orthorhombic ordered AlSb₀.₅As₀.₅ (Pmn2₁, No. 31), (120) face by r2SCAN+rVV10 -> surface energy 0.7 J/m2
tetragonal BaMgPd (P4/nmm, No. 129) by DFT-PBEsol -> magnetic moment 0.0 μB/atom
orthorhombic MgPdTeO₆ (Pnc2, No. 30), (011) face by DFT-r2SCAN (remark: may be polar) -> surface energy 1.6 J/m2
tetragonal columbium (P4₂/mnm, No. 136) by DFT-r2SCAN -> bulk modulus 173 GPa [expt.: Nb (Im-3m): bulk modulus = 171 GPa (isothermal, diamond anvil cell XRD)]
orthorhombic magnesium orthogermanate (Pnma, No. 62), (201) face by r2SCAN+rVV10 -> surface energy 1.6 J/m2
tetragonal Li₂AgAsS₄ (I-4, No. 82), (213) face by r2SCAN+rVV10 (remark: may be polar) -> surface energy 0.5 J/m2
Li8PbHg4Sn3Te16 (P-4m2) by r2SCAN+rVV10 -> magnetic moment 0.0 μB/atom
tetragonal Ca₇Cu₈PdO₁₆ (P4mm, No. 99) by a learned potential, on a structure that the potential relaxed and DFT didn't -> volume by a learned potential, on a structure that it relaxed and DFT didn't 11.98 Å³ per atom, formation energy by a learned potential, on a structure that it relaxed and DFT didn't -1.790 eV per atom, energy above rivals by a learned potential, on a structure that it relaxed and DFT didn't 83 meV per atom
rhombohedral Hf₃WC₄ (R-3m, No. 166) by DFT-r2SCAN -> bulk modulus 279 GPa
tetragonal Pb₁₂Ti₁₁TcO₃₆ (P4mm, No. 99) by DFT-HSE06 -> theoretical band gap 2.6 eV
trigonal diindium selenide (P-3m1, No. 164) by r2SCAN+D4, with faces that a learned potential relaxed and DFT didn't -> formation energy of a 5 nm particle, from slabs that a learned potential relaxed and DFT didn't -0.313 eV per atom
tetragonal Rh₄Zr₃Te₄ (I-42m, No. 121) by RPBE (remark: −0.69 eV on another face) -> adsorption energy of H by RPBE -0.29 eV
tetragonal MgAs₂O₄ (P4₂/mbc, No. 135) by DFT-r2SCAN -> density 4.04 g/cm³, energy above competing phases -29 meV/atom, cohesive energy 4.51 eV/atom
hexagonal Y₂Tc₃Ga (P6₃/mmc, No. 194) by DFT-r2SCAN -> volume 18 Å³/atom
Ni7Pt4Zn2In3N2 (P4/mmm) by DFT-r2SCAN -> magnetic moment 0.0 μB/atom
monoclinic KCuHfS₃ (P2₁/m, No. 11) by DFT-r2SCAN -> bulk modulus 43 GPa